Simulation summary

crystal & space group & system & theory & remark & result \\
\hline
arsenopyrite iron sulfarsenide & - & (0 1 0) face, 11.2 Å film & r2SCAN & doubtful & EA 4.70 eV \\
Ti3AlN4 & P-43m & - & PBEsol & - & electronic DOS in a window of about ±0.4 eV centered on the Fermi energy 0.518 states/eV per atom \\
SiTe2 & I-42d & (110) surface, 11.1 Å film & PBE0@PBE & - & IP 6.29 eV \\
Sc₄AlN₅ & C2/m, No. 12 & neutral scandium vacancy defect (Vac_Sc) (site 1 of 2), 30-atom cell & PBE & - & largest atomic spin magnetic moment 0.119 μB \\
GeSn₂SiO₈ & P2/m, No. 10 & - & PBEsol & - & K0 225 GPa \\
Ge2SSe & R3m & - & LDA & - & unit-cell parameter a 3.818 Å; c-axis length 19.13 Å \\
Ni₂GeSi & P2₁/m, No. 11 & (0 1 0) face, 6.8 Å film & PBE & - & surface energy γ 1.58 J m-2 \\
GdYN2 & P4/mmm & - & PBEsol & - & net magnetic moment μ 1.75 μ_B/atom \\